{"formula": "Al6Re", "sg": "Cmcm", "case": "0.2 at.% excess Re", "xc": "r2SCAN + transition-state theory with r2SCAN vibrations", "remark": "this method missed its lab check on diffusion in compounds; a lower path may exist", "Arrhenius activation energy of the b-axis mass-transport diffusion coefficient of complete formula units (not a tracer coefficient) at 300 °C [eV]": 2.52, "log10 D_b of whole formula units (D_b in cm²/s, net transport along b, not tracer) at 100 °C": -35.6, "log10 D_b of whole formula units (D_b in cm²/s, net transport along b, not tracer) at 300 °C": -23.7, "log10 D_b of whole formula units (D_b in cm²/s, net transport along b, not tracer) at 400 °C": -20.4, "D_0 for net transport of whole formula units (not tracer), ∥ b [cm²/s]": 0.03, "b-axis activation volume for net diffusive transport of whole formula units (not tracer diffusion) [atomic volumes]": -0.22}